Relaxed structures from a DFT study of Mn on Mo's site beside an adatom of H in free-standing monolayer 2H-MoTe2

They can include metastable forms and reference structures, such as a clean host or a free molecule. Learned potentials proposed many of the starting structures, and made any amorphous part.

A slab (HMnMo35Te72, charge -2, net moment 4 μB), relaxed in HSE06:
109
Lattice="21.0747 0 0 -10.5374 18.2512 0 0 0 20" pbc="T T F"
Te 3.523 2.034 7.549
Te 7.045 2.022 7.547
Te 0.007 2.189 7.503
Te 5.27 5.09 7.55
Te -1.763 5.157 7.519
Te 1.763 5.171 7.496
Te -6.961 14.144 7.519
Te -8.636 17.146 7.472
Te -5.188 17.2 7.502
Te 10.551 2.025 7.565
Te 14.062 2.002 7.608
Te 17.573 1.981 7.647
Te 8.789 5.074 7.567
Te 12.306 5.064 7.582
Te 15.819 5.062 7.59
Te -3.517 8.131 7.57
Te 3.514 8.146 7.555
Te 7.027 8.124 7.566
Te 10.539 8.121 7.582
Te 14.052 8.11 7.577
Te -0.004 8.154 7.562
Te -5.258 11.141 7.57
Te -1.752 11.161 7.562
Te 1.749 11.168 7.563
Te 5.25 11.152 7.576
Te 8.763 11.171 7.608
Te 12.291 11.162 7.589
Te -3.484 14.177 7.561
Te 0.005 14.188 7.563
Te 3.502 14.191 7.617
Te 6.969 14.175 7.578
Te 10.5 14.215 7.642
Te -1.731 17.226 7.555
Te 1.744 17.224 7.576
Te 5.222 17.196 7.574
Te 8.806 17.249 7.878
Mn 0.452 0.215 9.21
Mo 8.791 3.036 9.342
Mo 5.293 3.052 9.316
Mo -1.766 3.211 9.337
Mo 1.809 3.213 9.299
Mo 0.003 6.129 9.336
Mo 3.503 6.126 9.332
Mo 7.024 6.094 9.343
Mo -8.651 15.111 9.338
Mo -5.237 15.196 9.335
Mo -1.739 15.201 9.35
Mo -6.884 18.203 9.296
Mo -3.485 18.229 9.332
Mo 12.288 3.033 9.366
Mo 15.803 3.052 9.385
Mo -3.495 6.121 9.361
Mo 10.544 6.085 9.357
Mo 14.058 6.09 9.365
Mo -5.266 9.128 9.362
Mo -1.762 9.15 9.354
Mo 5.264 9.126 9.356
Mo 8.771 9.122 9.367
Mo 12.304 9.126 9.365
Mo 1.756 9.153 9.35
Mo 3.49 12.141 9.374
Mo -6.991 12.163 9.361
Mo -3.5 12.158 9.354
Mo -0.004 12.17 9.358
Mo 6.96 12.157 9.39
Mo 10.543 12.15 9.385
Mo 1.719 15.206 9.373
Mo 5.248 15.198 9.415
Mo -0.005 18.249 9.356
Mo 3.473 18.198 9.389
Mo 8.626 15.029 9.463
Mo 6.789 18.197 9.461
Te 0.03 2.082 11.043
Te 3.51 2.026 11.055
Te 7.021 2.023 11.112
Te 10.528 2.027 11.143
Te 17.596 2.062 11.143
Te 1.763 5.131 11.148
Te 5.259 5.069 11.109
Te 8.776 5.066 11.127
Te 12.298 5.068 11.144
Te 0.001 8.137 11.131
Te 3.506 8.12 11.136
Te 7.018 8.102 11.143
Te 10.539 8.111 11.144
Te -5.252 11.148 11.149
Te -1.755 11.159 11.149
Te -3.497 14.19 11.131
Te 10.582 14.193 11.149
Te -8.72 17.219 11.074
Te -5.224 17.22 11.14
Te -1.757 17.232 11.136
Te 14.044 2.017 11.151
Te -1.735 5.143 11.173
Te 15.82 5.086 11.151
Te -3.509 8.132 11.15
Te 14.055 8.112 11.152
Te 1.735 11.15 11.158
Te 5.231 11.117 11.169
Te 8.766 11.148 11.153
Te 12.313 11.151 11.153
Te -6.958 14.176 11.172
Te -0.019 14.185 11.157
Te 3.464 14.169 11.158
Te 1.705 17.225 11.168
Te 8.67 17.173 11.153
Te 6.918 14.1 11.265
Te 5.132 17.19 11.267
H 7.81 16.672 12.528

A slab (HMnMo35Te72, charge -2, net moment 2 μB), relaxed in HSE06:
109
Lattice="21.0747 0 0 -10.5374 18.2512 0 0 0 20" pbc="T T F"
Te 0.024 2.232 7.437
Te 3.529 2.042 7.55
Te 5.28 5.095 7.545
Te -1.756 5.182 7.48
Te 1.773 5.182 7.498
Te -6.972 14.159 7.529
Te -8.655 17.184 7.511
Te -5.178 17.198 7.489
Te 7.049 2.02 7.556
Te 10.556 2.023 7.568
Te 14.069 1.991 7.608
Te 15.825 5.047 7.582
Te 8.796 5.074 7.57
Te 12.313 5.058 7.59
Te -3.521 8.129 7.576
Te 3.52 8.148 7.555
Te 7.034 8.126 7.571
Te 10.542 8.121 7.582
Te 14.052 8.109 7.575
Te 0.002 8.164 7.552
Te -5.263 11.146 7.568
Te 5.247 11.149 7.577
Te -1.755 11.162 7.561
Te 1.746 11.168 7.567
Te 8.764 11.176 7.616
Te 12.291 11.166 7.597
Te -3.488 14.178 7.569
Te 0.002 14.186 7.566
Te 3.493 14.179 7.622
Te 6.96 14.175 7.604
Te -1.729 17.224 7.558
Te 1.742 17.22 7.592
Te 5.196 17.172 7.565
Te 17.608 1.944 7.688
Te 10.491 14.223 7.65
Te 8.805 17.257 7.934
Mn 0.401 0.323 9.188
Mo 8.801 3.037 9.346
Mo 5.295 3.066 9.316
Mo 1.791 3.208 9.289
Mo -1.72 3.277 9.323
Mo 0.001 6.143 9.327
Mo 3.517 6.129 9.331
Mo 7.029 6.094 9.345
Mo 1.757 9.149 9.349
Mo -8.671 15.123 9.346
Mo -5.24 15.206 9.339
Mo -6.843 18.211 9.297
Mo -3.486 18.219 9.335
Mo 10.527 0 9.362
Mo 12.298 3.02 9.371
Mo 15.799 3.047 9.383
Mo -3.491 6.099 9.354
Mo 10.547 6.087 9.36
Mo 14.076 6.088 9.364
Mo -5.274 9.133 9.361
Mo -1.754 9.15 9.351
Mo 5.266 9.127 9.359
Mo 8.779 9.123 9.371
Mo 12.306 9.121 9.367
Mo 3.487 12.132 9.38
Mo 6.951 12.145 9.396
Mo -6.988 12.168 9.364
Mo -3.504 12.151 9.356
Mo -0.01 12.169 9.362
Mo 10.544 12.16 9.393
Mo -1.737 15.2 9.354
Mo 1.716 15.193 9.382
Mo 5.22 15.192 9.43
Mo 3.48 18.199 9.4
Mo 8.632 15.026 9.488
Mo 6.749 18.115 9.478
Te 3.508 2.036 11.048
Te -8.743 17.263 11.03
Te 7.023 2.022 11.108
Te 17.641 2.038 11.098
Te 0.027 2.108 11.071
Te 1.764 5.136 11.133
Te 5.266 5.073 11.115
Te 8.781 5.067 11.13
Te 12.308 5.066 11.139
Te -3.51 8.125 11.136
Te 0.004 8.14 11.132
Te 3.508 8.12 11.137
Te 7.023 8.103 11.144
Te 10.544 8.111 11.149
Te -3.501 14.189 11.129
Te -1.758 17.23 11.142
Te 10.532 2.028 11.151
Te 14.055 2.014 11.162
Te 15.831 5.073 11.153
Te -1.727 5.163 11.188
Te 14.058 8.109 11.154
Te -5.255 11.149 11.154
Te 1.728 11.143 11.159
Te 5.227 11.109 11.179
Te 8.768 11.149 11.156
Te -1.76 11.154 11.151
Te 12.317 11.151 11.152
Te -6.964 14.188 11.17
Te -0.025 14.179 11.166
Te 3.449 14.152 11.174
Te 10.586 14.193 11.169
Te 8.647 17.143 11.213
Te -5.219 17.219 11.158
Te 1.699 17.222 11.17
Te 6.904 14.085 11.268
Te 5.104 17.167 11.308
H 7.765 16.612 12.563

A slab (HMnMo35Te72, charge -2, net moment 6 μB), relaxed in HSE06:
109
Lattice="21.0747 0 0 -10.5374 18.2512 0 0 0 20" pbc="T T F"
Te -0.009 2.247 7.442
Te 3.524 2.03 7.529
Te 7.045 2.014 7.547
Te 5.274 5.093 7.537
Te -1.773 5.201 7.468
Te 1.767 5.185 7.489
Te 3.518 8.149 7.547
Te -6.952 14.136 7.5
Te -8.622 17.136 7.463
Te -5.171 17.184 7.473
Te -1.724 17.221 7.549
Te 10.553 2.021 7.562
Te 14.065 1.995 7.604
Te 8.791 5.071 7.561
Te 12.308 5.059 7.586
Te 15.818 5.056 7.583
Te -3.524 8.137 7.572
Te 7.031 8.124 7.565
Te 10.539 8.121 7.58
Te 14.049 8.11 7.571
Te 0.001 8.165 7.553
Te -5.257 11.14 7.566
Te 5.247 11.147 7.574
Te -1.75 11.161 7.556
Te 1.749 11.168 7.563
Te 8.763 11.174 7.611
Te 12.293 11.163 7.593
Te -3.48 14.172 7.565
Te 0.009 14.184 7.563
Te 3.5 14.181 7.619
Te 6.961 14.17 7.593
Te 1.748 17.221 7.588
Te 5.209 17.176 7.566
Te 17.591 1.951 7.687
Te 10.495 14.224 7.655
Te 8.822 17.254 7.944
Mn 0.46 0.311 9.137
Mo 8.795 3.034 9.338
Mo 5.283 3.059 9.302
Mo 1.782 3.201 9.266
Mo -1.761 3.308 9.32
Mo -0.005 6.136 9.321
Mo 3.51 6.129 9.322
Mo 7.025 6.089 9.337
Mo 1.761 9.15 9.345
Mo -1.756 9.152 9.35
Mo -8.624 15.087 9.333
Mo -5.243 15.194 9.329
Mo -1.731 15.201 9.348
Mo -6.829 18.201 9.278
Mo -3.485 18.21 9.326
Mo 10.528 -0.001 9.356
Mo 12.292 3.02 9.367
Mo 15.786 3.054 9.385
Mo -3.495 6.114 9.354
Mo 10.54 6.084 9.355
Mo 14.067 6.092 9.363
Mo 5.262 9.122 9.354
Mo 8.774 9.122 9.366
Mo 12.306 9.12 9.364
Mo 15.799 9.13 9.36
Mo -3.497 12.147 9.352
Mo 3.488 12.133 9.376
Mo 6.951 12.146 9.392
Mo -6.981 12.165 9.361
Mo -0.007 12.167 9.358
Mo 10.544 12.154 9.387
Mo 1.722 15.193 9.378
Mo 5.231 15.187 9.428
Mo 3.484 18.203 9.397
Mo 8.615 15.027 9.48
Mo 6.748 18.133 9.486
Te 3.497 2.023 11.029
Te 0.003 2.095 11.015
Te -8.744 17.243 10.999
Te 7.012 2.017 11.094
Te 10.525 2.026 11.144
Te 17.621 2.053 11.108
Te 1.759 5.122 11.118
Te 5.258 5.066 11.102
Te 8.774 5.062 11.124
Te 12.299 5.066 11.136
Te -3.512 8.133 11.139
Te 0.006 8.137 11.124
Te 3.507 8.114 11.133
Te 7.02 8.098 11.138
Te 10.539 8.109 11.143
Te 12.317 11.151 11.148
Te -3.496 14.187 11.121
Te 10.592 14.2 11.145
Te -5.219 17.211 11.147
Te -1.757 17.229 11.136
Te 14.046 2.016 11.161
Te 15.823 5.084 11.151
Te -1.737 5.179 11.196
Te 14.053 8.111 11.154
Te -5.251 11.146 11.151
Te 1.732 11.142 11.157
Te 5.227 11.106 11.173
Te 8.768 11.148 11.153
Te -1.755 11.155 11.151
Te -6.947 14.172 11.182
Te -0.02 14.179 11.161
Te 3.455 14.153 11.171
Te 8.646 17.137 11.21
Te 1.702 17.223 11.165
Te 6.907 14.083 11.27
Te 5.104 17.169 11.307
H 7.76 16.607 12.558

A slab (HMnMo35Te72, charge -2, net moment 2 μB), relaxed in HSE06:
109
Lattice="21.0747 0 0 -10.5374 18.2512 0 0 0 20" pbc="T T F"
Te -8.614 17.102 7.441
Te 7.03 2.01 7.534
Te -0.044 2.222 7.482
Te 5.254 5.081 7.533
Te -1.778 5.182 7.516
Te 1.748 5.205 7.465
Te -6.945 14.128 7.515
Te -5.148 17.16 7.454
Te 3.476 1.998 7.573
Te 10.548 2.021 7.56
Te 14.058 2.002 7.617
Te 8.778 5.066 7.569
Te 12.298 5.061 7.58
Te 15.81 5.065 7.593
Te -3.524 8.141 7.567
Te 3.515 8.149 7.559
Te 7.024 8.119 7.562
Te 10.533 8.116 7.581
Te 14.046 8.108 7.579
Te -0.008 8.171 7.555
Te -5.255 11.136 7.568
Te -1.743 11.163 7.562
Te 1.759 11.174 7.562
Te 5.257 11.157 7.578
Te 8.761 11.167 7.615
Te 12.291 11.156 7.591
Te -3.465 14.16 7.552
Te 0.02 14.187 7.562
Te 3.52 14.197 7.627
Te 6.99 14.189 7.6
Te 10.497 14.205 7.648
Te -1.719 17.221 7.557
Te 1.757 17.223 7.577
Te 5.247 17.203 7.597
Te 17.555 1.979 7.655
Te 8.895 17.296 7.961
Mn 0.581 0.288 9.161
Mo 5.285 3.049 9.299
Mo 8.777 3.017 9.336
Mo -1.804 3.238 9.338
Mo 1.726 3.264 9.275
Mo 3.496 6.112 9.323
Mo 7.002 6.086 9.336
Mo -0.001 6.15 9.33
Mo 1.752 9.159 9.348
Mo -8.643 15.084 9.333
Mo -5.21 15.182 9.327
Mo -1.73 15.19 9.346
Mo -6.831 18.095 9.273
Mo -3.496 18.219 9.321
Mo 10.544 -0.001 9.354
Mo 12.276 3.033 9.368
Mo 15.794 3.059 9.392
Mo -3.509 6.138 9.362
Mo 10.536 6.081 9.356
Mo 14.048 6.087 9.366
Mo -5.27 9.13 9.363
Mo 5.27 9.128 9.356
Mo 8.766 9.111 9.368
Mo 12.297 9.12 9.366
Mo -1.764 9.155 9.354
Mo 3.497 12.141 9.378
Mo 10.546 12.143 9.391
Mo -6.985 12.153 9.361
Mo -3.494 12.151 9.353
Mo 0.007 12.172 9.359
Mo 6.963 12.159 9.397
Mo 1.728 15.208 9.377
Mo 5.263 15.203 9.429
Mo 3.479 18.197 9.396
Mo 8.651 15.044 9.49
Mo 6.816 18.206 9.49
Te 3.458 1.987 10.983
Te -0.016 2.085 11.016
Te 6.997 2.012 11.101
Te 10.517 2.024 11.144
Te 5.241 5.049 11.104
Te 8.759 5.055 11.115
Te 12.286 5.067 11.146
Te -0.001 8.148 11.132
Te 3.505 8.114 11.124
Te 7.012 8.091 11.143
Te 10.533 8.104 11.145
Te -1.748 11.161 11.149
Te -3.482 14.179 11.131
Te -8.723 17.202 11.05
Te -1.755 17.23 11.123
Te 14.034 2.02 11.154
Te 17.581 2.079 11.162
Te 1.747 5.143 11.154
Te 15.812 5.096 11.154
Te -1.745 5.17 11.172
Te -3.513 8.143 11.154
Te 14.049 8.11 11.152
Te -5.249 11.146 11.152
Te 5.235 11.115 11.174
Te 8.767 11.139 11.155
Te 12.318 11.143 11.155
Te 1.741 11.15 11.161
Te -6.94 14.169 11.166
Te -0.01 14.185 11.16
Te 3.472 14.17 11.164
Te 10.6 14.178 11.16
Te -5.201 17.188 11.159
Te 1.709 17.226 11.173
Te 8.683 17.177 11.217
Te 6.93 14.099 11.276
Te 5.139 17.196 11.278
H 7.782 16.655 12.559

A slab (HMnMo35Te72, net moment 2 μB), relaxed in r2SCAN+rVV10:
109
Lattice="21.2375 0 0 -10.6187 18.3922 0 0 0 20" pbc="T T F"
Te 17.593 2.102 8.123
Te 3.553 2.038 8.209
Te 7.076 2.038 8.208
Te 10.602 2.049 8.203
Te 14.117 2.056 8.209
Te -1.779 5.071 8.196
Te 1.76 5.122 8.165
Te 5.292 5.117 8.214
Te 8.83 5.116 8.207
Te 12.363 5.124 8.201
Te 15.899 5.136 8.212
Te -3.541 8.162 8.202
Te -0.006 8.153 8.221
Te 3.534 8.18 8.202
Te 7.068 8.183 8.2
Te 10.604 8.188 8.208
Te 14.144 8.187 8.202
Te -5.3 11.227 8.207
Te -1.76 11.229 8.201
Te 1.771 11.238 8.201
Te 5.304 11.244 8.205
Te 12.388 11.249 8.205
Te 8.839 11.255 8.21
Te -7.039 14.283 8.184
Te -3.518 14.292 8.209
Te 0.012 14.299 8.203
Te 3.547 14.318 8.215
Te 7.057 14.307 8.173
Te 10.624 14.318 8.216
Te -8.777 17.342 8.228
Te -5.261 17.345 8.178
Te -1.752 17.366 8.204
Te 1.772 17.375 8.2
Te 5.315 17.394 8.197
Te 0.021 1.955 8.317
Te 8.871 17.382 8.278
Mo 10.628 0.004 9.999
Mo 14.153 0.006 9.999
Mo 17.642 0.124 10
H 19.176 1.174 9.999
Mo 19.336 3.033 10
Mo 5.313 3.068 9.999
Mo 8.839 3.068 9.999
Mo 12.359 3.083 9.999
Mo 15.891 3.083 10
Mo 1.824 3.153 9.999
Mo -0.007 6.082 9.999
Mo 3.502 6.144 9.999
Mo 7.066 6.147 9.999
Mo 10.601 6.141 9.999
Mo 14.126 6.149 9.999
Mo 17.699 6.122 9.999
Mo -1.781 9.188 9.999
Mo 1.773 9.198 9.999
Mo 5.304 9.201 9.999
Mo 8.83 9.207 9.999
Mo 12.381 9.208 9.999
Mo 15.927 9.182 9.999
Mo -3.524 12.245 9.999
Mo -7.066 12.258 9.999
Mo 0.007 12.254 9.999
Mo 3.537 12.263 9.999
Mo 7.061 12.287 9.999
Mo 10.619 12.268 9.999
Mo -8.782 15.267 9.999
Mo -5.291 15.317 9.999
Mo -1.749 15.322 9.999
Mo 1.771 15.338 9.999
Mo 8.79 15.274 9.999
Mo 5.333 15.35 9.999
Mn -10.499 18.226 10
Mo -6.957 18.381 9.999
Mo -3.523 18.372 9.999
Te 0.021 1.955 11.682
Te 8.871 17.382 11.722
Te 3.553 2.038 11.79
Te 7.076 2.038 11.791
Te 10.602 2.049 11.796
Te 14.117 2.056 11.79
Te -1.779 5.071 11.803
Te 1.76 5.122 11.834
Te 5.292 5.117 11.785
Te 8.83 5.116 11.792
Te 12.363 5.124 11.798
Te 15.899 5.136 11.787
Te -3.541 8.163 11.796
Te -0.006 8.153 11.778
Te 3.534 8.18 11.797
Te 7.068 8.183 11.799
Te 10.604 8.188 11.79
Te 14.144 8.187 11.797
Te -5.3 11.227 11.791
Te -1.76 11.229 11.797
Te 1.771 11.238 11.797
Te 5.304 11.244 11.794
Te 12.388 11.249 11.793
Te 8.839 11.255 11.788
Te -7.039 14.283 11.814
Te -3.518 14.292 11.789
Te 0.012 14.299 11.795
Te 3.547 14.318 11.784
Te 7.057 14.307 11.826
Te 10.624 14.318 11.782
Te -8.777 17.342 11.771
Te -5.261 17.345 11.821
Te -1.752 17.366 11.795
Te 1.772 17.375 11.798
Te 5.315 17.394 11.802
Te 17.593 2.102 11.877

A slab (HMnMo35Te72, net moment 2 μB), relaxed in HSE06:
109
Lattice="21.0747 0 0 -10.5374 18.2512 0 0 0 20" pbc="T T F"
Te 17.459 2.087 8.139
Te 3.52 2.015 8.24
Te 7.025 2.017 8.214
Te 10.523 2.033 8.208
Te 14.008 2.04 8.216
Te -1.765 5.044 8.202
Te 1.746 5.108 8.157
Te 5.251 5.077 8.221
Te 8.761 5.074 8.217
Te 12.269 5.084 8.208
Te 15.778 5.099 8.22
Te -3.512 8.102 8.208
Te -0.005 8.099 8.228
Te 3.512 8.121 8.21
Te 7.017 8.12 8.206
Te 10.524 8.123 8.216
Te 14.037 8.122 8.209
Te -5.251 11.134 8.214
Te -1.74 11.142 8.207
Te 1.763 11.152 8.207
Te 5.266 11.158 8.212
Te 8.775 11.166 8.216
Te 12.297 11.161 8.214
Te -6.965 14.16 8.186
Te -3.478 14.173 8.217
Te 0.019 14.187 8.209
Te 3.52 14.206 8.221
Te 7 14.193 8.18
Te 10.547 14.211 8.235
Te -8.672 17.187 8.227
Te -5.191 17.193 8.166
Te -1.728 17.229 8.212
Te 1.759 17.24 8.205
Te 5.264 17.258 8.203
Te 0.019 1.971 8.316
Te 8.762 17.239 8.256
Mo 10.554 0.005 10
Mo 14.039 0.005 10
Mo 17.493 0.117 10
H 19.034 1.164 9.998
Mo 5.285 3.047 10
Mo 8.774 3.037 10
Mo 19.186 3.028 10
Mo 12.264 3.059 10
Mo 15.766 3.06 10
Mo 1.796 3.18 10
Mo -0.007 6.046 10
Mo -3.51 6.081 10
Mo 3.476 6.101 10
Mo 7.009 6.102 10
Mo 10.521 6.092 10
Mo 14.018 6.102 10
Mo -1.766 9.122 10
Mo 1.762 9.132 10
Mo 5.269 9.132 10
Mo 8.764 9.137 10
Mo 12.289 9.136 10
Mo 15.807 9.107 10
Mo -3.489 12.144 10
Mo -7 12.157 10
Mo 0.012 12.159 10
Mo 3.513 12.169 9.999
Mo 7.011 12.189 10
Mo 10.538 12.169 10
Mo -8.683 15.132 10
Mo -5.235 15.19 10
Mo -1.726 15.2 10
Mo 1.761 15.219 9.999
Mo 5.29 15.229 9.999
Mo 8.711 15.166 10
Mn 10.641 18.054 10
Mo -6.854 18.194 10
Mo -3.488 18.224 10
Te 0.018 1.971 11.684
Te 8.762 17.239 11.744
Te 3.521 2.015 11.76
Te 7.025 2.017 11.785
Te 10.523 2.032 11.791
Te 14.008 2.04 11.784
Te -1.765 5.044 11.798
Te 1.747 5.109 11.843
Te 5.251 5.077 11.778
Te 8.761 5.074 11.782
Te 12.268 5.084 11.792
Te 15.778 5.098 11.78
Te -3.512 8.102 11.792
Te -0.005 8.099 11.772
Te 3.512 8.121 11.789
Te 7.017 8.12 11.793
Te 10.524 8.123 11.783
Te 14.037 8.122 11.791
Te -5.251 11.134 11.785
Te -1.74 11.142 11.792
Te 1.763 11.153 11.792
Te 5.266 11.158 11.787
Te 8.774 11.166 11.783
Te 12.297 11.161 11.786
Te -6.965 14.16 11.814
Te -3.478 14.173 11.783
Te 0.019 14.187 11.79
Te 3.52 14.206 11.778
Te 6.999 14.193 11.819
Te 10.547 14.211 11.765
Te -8.671 17.187 11.773
Te -5.191 17.193 11.833
Te -1.728 17.229 11.787
Te 1.759 17.24 11.794
Te 5.264 17.258 11.796
Te 17.459 2.087 11.861

A slab (HMnMo35Te72, charge +2), relaxed in HSE06:
109
Lattice="21.0747 0 0 -10.5374 18.2512 0 0 0 20" pbc="T T F"
Te 7.057 2.044 7.538
Te 0.025 2.051 7.473
Te 3.556 2.053 7.458
Te 5.299 5.09 7.537
Te 8.807 5.085 7.548
Te 3.52 8.124 7.545
Te -8.75 17.249 7.473
Te -1.742 17.238 7.546
Te 10.555 2.033 7.565
Te 14.066 2.024 7.603
Te 17.554 1.974 7.619
Te -1.771 5.035 7.571
Te 1.775 5.071 7.552
Te 12.304 5.071 7.571
Te 15.802 5.055 7.576
Te -3.519 8.097 7.575
Te -0.004 8.103 7.554
Te 7.038 8.125 7.565
Te 10.545 8.12 7.57
Te 14.048 8.11 7.573
Te -5.284 11.155 7.574
Te -1.763 11.15 7.563
Te 1.758 11.154 7.571
Te 5.274 11.163 7.577
Te 8.786 11.168 7.603
Te 12.28 11.157 7.576
Te -7.063 14.2 7.571
Te -3.523 14.196 7.554
Te 0.001 14.197 7.571
Te 3.532 14.206 7.61
Te 7.038 14.219 7.639
Te 10.486 14.213 7.62
Te 1.768 17.237 7.578
Te 5.297 17.237 7.638
Te -5.26 17.252 7.552
Te 8.922 17.318 7.915
Mn 0.432 0.25 9.16
Mo 7.045 0.021 9.329
Mo 3.458 0.09 9.29
Mo 1.809 2.951 9.29
Mo 5.256 3.036 9.315
Mo 8.79 3.063 9.341
Mo -0.008 6.063 9.337
Mo 3.543 6.091 9.329
Mo 7.048 6.081 9.341
Mo 1.757 9.107 9.346
Mo -5.292 15.213 9.337
Mo -1.773 15.219 9.346
Mo 10.534 0 9.353
Mo 12.297 3.05 9.367
Mo 19.344 2.987 9.369
Mo 15.828 3.052 9.396
Mo 10.548 6.089 9.357
Mo 14.055 6.083 9.366
Mo 17.556 6.056 9.364
Mo -1.755 9.116 9.352
Mo 5.268 9.123 9.353
Mo 8.79 9.124 9.367
Mo 12.297 9.13 9.367
Mo 15.801 9.123 9.361
Mo -3.52 12.173 9.352
Mo -0.009 12.163 9.355
Mo 3.512 12.156 9.373
Mo 7.012 12.163 9.392
Mo 10.558 12.179 9.396
Mo 14.024 12.174 9.364
Mo 1.747 15.214 9.373
Mo 5.28 15.216 9.428
Mo 12.258 15.259 9.369
Mo 3.504 18.243 9.392
Mo 17.496 0.025 9.506
Mo 8.77 15.139 9.506
Te 0.046 1.918 11.063
Te 3.538 2.042 11.14
Te 7.031 2.043 11.117
Te 10.529 2.034 11.141
Te 1.777 5.027 11.085
Te -1.742 5.053 11.142
Te 5.286 5.068 11.118
Te 8.792 5.076 11.144
Te -3.509 8.104 11.144
Te 0.002 8.091 11.135
Te 3.512 8.098 11.138
Te 7.026 8.102 11.141
Te -1.765 11.148 11.142
Te 1.741 11.134 11.144
Te -5.273 11.16 11.144
Te -7.034 14.216 11.141
Te -3.53 14.208 11.135
Te -0.025 14.193 11.144
Te -1.769 17.244 11.138
Te -8.856 17.334 11.063
Te -5.298 17.276 11.086
Te 14.039 2.04 11.167
Te 17.565 2.073 11.228
Te 12.294 5.077 11.156
Te 15.802 5.087 11.174
Te 10.544 8.108 11.156
Te 14.053 8.113 11.157
Te 5.251 11.124 11.166
Te 8.786 11.138 11.167
Te 12.307 11.141 11.175
Te 6.972 14.121 11.236
Te 3.482 14.178 11.172
Te 10.578 14.174 11.227
Te 1.723 17.237 11.166
Te 5.179 17.229 11.237
Te 8.666 17.17 11.392
H 7.597 16.553 12.542

A slab (HMnMo35Te72, charge +2), relaxed in HSE06:
109
Lattice="21.0747 0 0 -10.5374 18.2512 0 0 0 20" pbc="T T F"
Te -6.998 14.179 8.133
Te 6.997 14.176 8.142
Te -5.236 17.227 8.137
Te 3.526 2.039 8.186
Te 7.034 2.033 8.172
Te 10.541 2.038 8.163
Te 14.048 2.035 8.192
Te -1.763 5.099 8.233
Te 1.753 5.103 8.176
Te 5.266 5.084 8.181
Te 8.782 5.075 8.167
Te 12.298 5.076 8.183
Te 15.809 5.076 8.217
Te -3.52 8.116 8.196
Te 0.001 8.11 8.209
Te 3.517 8.116 8.176
Te 7.027 8.112 8.159
Te 10.537 8.112 8.166
Te 14.046 8.109 8.172
Te -5.268 11.148 8.167
Te 5.267 11.146 8.163
Te 8.775 11.147 8.163
Te 12.297 11.147 8.167
Te -1.754 11.15 8.172
Te 1.756 11.155 8.165
Te -3.508 14.194 8.176
Te 0.003 14.194 8.162
Te 3.51 14.195 8.174
Te 10.535 14.181 8.168
Te -8.75 17.226 8.234
Te -1.746 17.243 8.165
Te 1.756 17.245 8.176
Te 5.24 17.229 8.155
Te 8.748 17.219 8.241
Te 17.568 2.046 8.265
Te -0.017 2.07 8.323
Mo 3.622 0 9.969
Mo 10.537 0.015 9.958
Mo 8.789 3.045 9.957
Mo 12.285 3.042 9.97
Mo 1.835 3.137 10.005
Mo 5.284 3.051 9.966
Mo 15.773 3.051 10.012
Mo -3.514 6.109 10.018
Mo 0.008 6.082 10.019
Mo 3.503 6.096 9.98
Mo 7.028 6.095 9.959
Mo 10.533 6.089 9.96
Mo 14.048 6.098 9.983
Mo -1.764 9.139 9.981
Mo 1.773 9.141 9.97
Mo 5.278 9.124 9.958
Mo 8.776 9.125 9.954
Mo 12.294 9.124 9.958
Mo 15.788 9.133 9.97
Mo -7.018 12.177 9.954
Mo -3.513 12.16 9.958
Mo 0.002 12.171 9.959
Mo 3.514 12.161 9.955
Mo 7.016 12.169 9.955
Mo 10.534 12.157 9.953
Mo 8.734 15.12 9.968
Mo 12.342 15.12 9.958
Mo -5.282 15.22 9.955
Mo -1.745 15.215 9.954
Mo 1.75 15.211 9.957
Mo 5.276 15.214 9.963
Mo -3.51 18.243 9.957
Mo 3.515 18.247 9.975
Mo 6.927 18.22 9.998
Mn 10.532 18.209 9.991
Mo -1.807 3.147 10.109
Te 0.098 1.986 11.73
Te 7.044 2.027 11.747
Te 8.781 5.075 11.749
Te 10.532 8.116 11.748
Te 5.269 11.149 11.747
Te 8.776 11.146 11.743
Te 12.295 11.152 11.742
Te -3.507 14.198 11.734
Te 3.504 14.187 11.741
Te -8.727 17.197 11.711
Te -1.748 17.239 11.747
Te 8.747 17.185 11.732
Te 3.568 2.025 11.774
Te 10.528 2.032 11.759
Te 14.001 2.02 11.78
Te 17.436 1.957 11.81
H -1.85 3.268 11.843
Te 1.789 5.116 11.828
Te 5.286 5.083 11.754
Te 12.277 5.077 11.757
Te 15.774 5.092 11.795
Te 3.531 8.132 11.761
Te 7.032 8.115 11.753
Te 14.032 8.128 11.767
Te -3.54 8.172 11.782
Te 0.022 8.167 11.77
Te -5.274 11.166 11.753
Te -1.754 11.175 11.76
Te 1.762 11.171 11.756
Te -6.994 14.175 11.776
Te 0 14.198 11.751
Te 6.993 14.162 11.779
Te 10.542 14.168 11.751
Te -5.224 17.218 11.783
Te 1.74 17.234 11.751
Te 5.213 17.193 11.801
Te -1.759 5.297 11.867
